Computed values

Compound & Case & Functional & Closest ruthenium–oxygen distance, charge state -1 [Å] & off-centre displacement of the Ru atom at charge -1 [Å] & Closest ruthenium–oxygen distance, charge state -4 [Å] & off-centre displacement of the Ru atom at charge -4 [Å] \\
\hline
C-type Sc$_2$O$_3$ & $\mathrm{Ru_{Sc}}$, Wyckoff 8a site, 6-fold coordinated by O, mean neighbour distance 2.12 Å & DFT-r2SCAN & 2.17 & 0.00 & 2.04 & 1.19 \\